When cubic MgLaAgIn(110) (F-43m) (slab thickness = 12.9 Å) is calculated with r2SCAN meta-GGA, the work function is 3.5 eV. We ran r2SCAN+SOC on tetragonal ScAuAg(100) (P4/nmm) (slab thickness = 8.8 Å) and found that its density of states within about 0.2 eV of the Fermi level is 0.532 states/eV per atom. When monoclinic Au3Al3Se5S (Cm) is calculated with r2SCAN+SOC, the calculated band gap is 1.5 eV. We ran MS-B86bl on tetragonal Ir3Pt (I4/mmm) and found that its density of states within about 0.4 eV of the Fermi level is 1.092 states/eV per atom.